Calculated properties

We ran r2SCAN meta-GGA on double perovskite Sr2CaReO6(010) (outermost layer O, subsurface O and Sr) and found that its surface energy is 1.04 J/m2.

When the random-alloy phase of ZnSiP0.219As1.781 (#122) is calculated with HSE06 hybrid DFT, the computed band gap is 1.76 eV.

We ran r2SCAN+rVV10 with HSE06 band edges on substitutional N on the Se site in GaSe2 (#1) (1a site, fractional coordinates 0.5, 0.89, 0.24, growth limit where the defect forms most readily) (remark: further charges may be stable) and found that its formation energy with Fermi level at valence band top (charge -1) is 3.36 eV.

We ran r2SCAN with HSE06 band edges on the S self-interstitial in AgCu2PS4 (#121) (remark: further charges may be stable) and found that its unpaired electrons (charge +1) is 1, its unpaired electrons (charge 0) is 0.00 and its unpaired electrons (charge -2) is 0.00.

When Ag2BeGeSe4 (I-4) is calculated with r2SCAN meta-GGA, the nearest neighbours (Be–Se) is 2.24 Å, the nearest neighbours (Ge–Se) is 2.39 Å and the nearest neighbours (Ag–Se) is 2.65 Å.

We ran HSE06 hybrid DFT on L-Mg2NF(101) (outermost layer F, subsurface Mg, from the bulk band edges) and found that its electron affinity is 0.66 eV.

When the complex formed by an As substitutional and an O substitutional in diamond (carbon) is calculated with HSE06 hybrid DFT (remark: As_C–O_C(-1) is lower with its parts further apart), the binding energy (positive if they attract) (Fermi level at the conduction band's bottom) is 5.29 eV.

We ran r2SCAN+rVV10 on ErTmGeI2 (#160) and found that its nearest neighbours (Tm–Ge) is 2.83 Å, its nearest neighbours (Er–Ge) is 2.84 Å, its nearest neighbours (Tm–I) is 3.11 Å and its nearest neighbours (Er–I) is 3.12 Å.

We ran r2SCAN meta-GGA on Ti3TaC4(210) (#221) (outermost layer Ti2C2, subsurface TiTaC2 and, on the other side, outermost layer TiTaC2, subsurface Ti2C2) and found that its mean surface energy is 2.78 J/m² and its mean tensile surface stress averaged over directions is 0.8 N/m.

When Bi12GeO20(310) (#197) (outermost layer Bi (out of Bi2O3), subsurface half a plane of O, 3 O, half a plane of O, O, BiO3 (out of Bi2O3) and BiO, from the bulk band edges) is calculated with r2SCAN meta-GGA, the ionization energy is 5.35 eV.

We ran r2SCAN with HSE06 band edges on a Si vacancy defect in Al2Si2O7 (#15) (under the most favorable growth conditions for the defect) (remark: further charges may be stable) and found that its formation energy with Fermi level at valence band top (charge -4) is 22.63 eV.

We ran r2SCAN+U on the (100) surface of Cu2NiO3 (Pmmn) (ending in Cu2NiO3 over Cu2NiO3, from the bulk band edges) and found that its ionization energy is 5.24 eV.

We ran r2SCAN with HSE06 band edges on substitutional C on the O site in Lu3B5O12 (#53) (Wyckoff site 4g, x = 0.25, y = 0.66, z = 0.25) (remark: further charges may be stable) and found that its unpaired electrons (charge +4) is 0.00, its unpaired electrons (charge +2) is 0.00, its unpaired electrons (charge +1) is 1, its unpaired electrons (charge 0) is 0.00, its unpaired electrons (charge -1) is 1 and its unpaired electrons (charge -2) is 0.00.

When the random-alloy phase of Ca1.8Ba0.2CuO3 (#71) is calculated with HSE06 hybrid DFT, the computed band gap is 3.18 eV.

We ran r2SCAN with HSE06 band edges on substitutional Cr on the Cu site in copper(I) sulfide (#96) (under the most favorable growth conditions for the defect) and found that its formation energy with Fermi level in mid gap is 1.90 eV.

When Ag2CoScF7 (#74) is calculated with r2SCAN+U, the formation energy is -2.61 eV/atom.

We ran r2SCAN meta-GGA on a neutral B vacancy in CaSn(BO3)2 (R-3) (B-rich) and found that its formation energy is 10.13 eV.

We ran HSE06 hybrid DFT on an O-on-N antisite in Sr2O(CN2) (#166) and found that its transition level above valence band (+1/-1) is 3.14 eV and its transition level below conduction band (+1/-1) is 1.78 eV.

When silver pyrosulfate(010) (#2) (outermost layer O, subsurface O) is calculated with r2SCAN meta-GGA, the filled surface states above valence top is 0.34 eV and the tensile surface stress averaged over directions is 0.7 N/m.

We ran r2SCAN+rVV10 on C8H4O4Zn (#14) and found that its exfoliation energy is 13.6 meV/Å², its exfoliation energy is 14 meV/atom, its layer ionisation energy is 6.11 eV and its layer electron affinity is 2.19 eV.

When Cu2CrCl6 (#2) is calculated with r2SCAN+U+rVV10, the exfoliation energy is 13.8 meV/Å², the exfoliation energy is 49 meV/atom, the exfoliation energy from a better stacking is 14.0 meV/Å² and the layer work function is 6.00 eV.

When MnV3(PO4)4 (#6) is calculated with r2SCAN meta-GGA, the magnetisation is 0.42 T and the spin polarisation at Fermi level is 100 %.

We ran r2SCAN+rVV10 on BaAu2S2(101) (#141) (outermost layer half a plane of Au, subsurface BaS) and found that its outer atoms move out from slab middle (Au) is -1.40 Å.

We ran r2SCAN+rVV10 on Bi2OS2 (#12) and found that its computed layer band gap is 2.24 eV, its computed layer least direct gap is 2.25 eV and its computed layer band gap with spin-orbit coupling is 1.74 eV.